DFT results

* ZrAuGa2 in P4/mmm: OFR2 near-Fermi-level density of states (DOS, window half-width ≈ 0.2 eV) 0.357 states/eV per atom, mean magnitude of the group velocity on the Fermi surface 6.443 10⁵ m/s